crystal, space group, system, method, result
BaPbI, #166, uniaxial strain ∥ [11-20]: +2%, optB88-vdW, calculated band-gap energy 0.00 eV
AgAu2O2, C2/m, -, r2SCAN meta-GGA, volume per atom 16.6 Å³ per atom
orthorhombic lanthanum tantalate, -, -, RS-DDH+SOC, calculated minimum direct band gap 5.428 eV
KGaPH, #156, -, GW (G0W0 from HSE06), calculated minimum direct band gap 3.431 eV